Computed values

We ran TM on Au3SnBiSb (Cmcm) (remark: doubtful: it includes the strain energy of another functional's geometry) and found that its mixing energy relative to Au3SnSb2 and Au3SnBi2 in the I4/mmm structure is 6.738 meV per atom.